Simulation summary

Ta<sub>2</sub>AlCo<sub>5</sub> (C222) | MACE-MPA-0 (machine-learned potential) | volume 12.7 Å³ per atom
Nb<sub>3</sub>FeRh<sub>2</sub> (P4/mmm) | hybrid DFT (HSE06) (remark: doubtful; without LO-TO splitting) | highest zone-center phonon 279 cm⁻¹
ordered In<sub>0.75</sub>Ga<sub>0.25</sub>Te<sub>0.5</sub>Se<sub>0.5</sub> (R3m) | rVV10 | lowest optical phonon at the zone centre (negative if imaginary) 18.51 cm⁻¹
Na<sub>3</sub>TaSe<sub>4</sub> (I-42m) | TASK | hole mass (harmonic mean over directions) 3.782 m_e
Ta<sub>7</sub>W (Cmmm) | DFT (PBEsol) | density of states within about 0.2 eV of the Fermi level 1.158 states/eV per atom | shear modulus (Hill average) 72.92 GPa | Young's modulus (Hill average) 196.9 GPa | Poisson's ratio (Hill average) 0.350 | longitudinal speed of sound in a polycrystal 4.268 km/s | transverse speed of sound in a polycrystal 2.051 km/s
Cd<sub>4</sub>SnSe<sub>2</sub>Te<sub>3</sub> (R3m), cell parameters taken from Pb<sub>4</sub>SnSe<sub>2</sub>Te<sub>3</sub> | TASK | calculated smallest direct gap 0.873 eV
ordered Hg<sub>0.2</sub>Zn<sub>0.8</sub>Se<sub>0.8</sub>Te<sub>0.2</sub> (Imm2) | hybrid DFT (HSE06) | calculated band gap 1.11 eV
ordered Rb<sub>0.5</sub>K<sub>0.5</sub>Br (Fm-3m) | DFT (r2SCAN) | volume 33.4 Å³ per atom
YCuSe<sub>2</sub> (R-3m) | DFT (r2SCAN) | density 4.445 g/cm³ | mean distance to the nearest neighbour 2.395 Å | lattice constant a 4.235 Å | lattice constant c 22.40 Å | mean distance from the Se site to its first shell of neighbours 2.238 Å; vs expt.: YCuSe2 (trigonal, P-3): density 5.57 g/cm³ (X-ray)
CuSnBiTe (R3m) | DFT (LDA) | lowest optical phonon at the zone centre (negative if imaginary) 25.47 cm⁻¹
NaClF2 (C2/m) | PET-MAD-S 1.6+D3(BJ) (machine-learned potential) | volume 15.9 Å³ per atom
ordered Hg<sub>0.75</sub>Zn<sub>0.25</sub>S<sub>0.25</sub>Te<sub>0.75</sub> (Amm2) | PET-OMat-S (machine-learned potential) | shear modulus (Hill average) 14.08 GPa | Young's modulus (Hill average) 37.56 GPa | highest zone-centre vibration of the computed cell 200.7 cm⁻¹ | Poisson's ratio (Hill average) 0.334 | longitudinal speed of sound in a polycrystal 2.857 km/s | transverse speed of sound in a polycrystal 1.426 km/s